Computed values

We ran DFT-PBEsol on CuRu₄Ta₃ (Pmmm) (ε_[001] = +4.5%, uniaxial) (remark: without LO-TO splitting) and found that its highest phonon wavenumber at q = 0 (without LO–TO splitting) is 232 cm⁻¹.
We ran DFT-r2SCAN on PdV₂ (P4/nmm) and found that its ρλ product along [001] is 23.14 10⁻¹⁶ Ω m².
We ran Tersoff (force field) on 4H-Ge (P6₃/mmc) (ε_biax = +1.2% in the (112̄0) plane) and found that its strain energy Es is 3.485 meV per atom and its average in-plane stress (tensile positive) is 2.011 GPa.
We ran r²SCAN+SOC on Ti3Zn2Ga (P4/mmm) and found that its density of electronic states g(E) within roughly 0.2 eV on either side of the Fermi level is 0.898 states/eV per atom.